compound & space group & functional & result \\
\hline
ordered Na₀.₂₅Li₀.₇₅NO₃ & R32, no. 155 & r2SCAN meta-GGA & effective mass of electrons in the (001) plane 2.8 m0; m_e* along c 8.3 m0 \\
Nd[B(OH)₄](SO₄)·2H₂O & P2₁/m, no. 11 & r2SCAN+rVV10 & electron effective mass along [010] 0.51 m0; m_e* along c 0.55 m0; effective electron mass along a* 0.58 m0 \\
C₆H₇NO₅ & P1̄, no. 2 & r2SCAN+rVV10 & electron mass 16° off the a-axis 5.7 m0; electron effective mass at 15° from [101] 11 m0 \\
GaScLi₂Cl₆ & R3, no. 146 & r2SCAN meta-GGA & effective mass of electrons in the (001) plane 6.8 m0; m_e* along c 6.1 m0 \\
C20H12Br2N2 & P-1 & r2SCAN+rVV10 & electron mass 4° off the a-axis 9.9 m0 \\
PuUBa₂O₆ & I4/m, no. 87 & r2SCAN+U & effective mass of electrons in the (001) plane 1.8 m0; m_e* along c 2.2 m0 \\
TbPbRbCl₆ & P3̄1c, no. 163 & r2SCAN+rVV10 & effective mass of electrons in the (001) plane 3.0 m0; m_e* along c 3.1 m0 \\
ordered W₀.₅Mo₀.₅S₂ & Amm2, no. 38 & r2SCAN+rVV10 & m_e* along c 0.57 m0; m_e* along a 0.61 m0; electron effective mass along [010] 1.0 m0 \\